Simulation summary

BiMnO(PO4) (space group P21/c); r2SCAN+U; formation energy per atom: -2.18 eV atom⁻¹
ScAl3C3 (space group #62), interstitial hydrogen atom; r2SCAN, against HSE06's band edges; ΔE_form(H_i, q = +1, E_F = E_VBM) for a H2 gas reservoir: 0.46 eV
LiInSiO4 (space group #62); r2SCAN; theoretical smallest direct band-gap energy E_g,dir: 4.00 eV; theoretical band gap with SOC: 4.00 eV
RbBiO2 (space group #15); r2SCAN; shear modulus μ: 16 GPa; E-modulus: 39 GPa